fluorite calcium fluoride, (111) surface plane, 9.6 Å thick film by PET-MAD-S 1.6 (machine-learned potential) → surface energy γ 0.50 J/m^2 [experimental value: surface energy = 0.45 J/m² (fluorite, single crystal, (111) face, cleavage)]
Pb2SnCd2S5 (R3m), (11-20) surface, 6.0 Å film by MACE-MPA-0 (machine-learned potential) → surface energy γ 0.32 J/m^2